Calculated properties

1. amorphous InGaZnO4, O atom (bonded to 2 In, 1 Ga and 1 Zn at 1.98 to 2.15 Å), defect-free, quenched sample 1: HSE06 on r²SCAN geometries (remark: such values missed their lab check; a learned potential made the glass) oxygen-17 quadrupolar coupling C_Q 1.92 MHz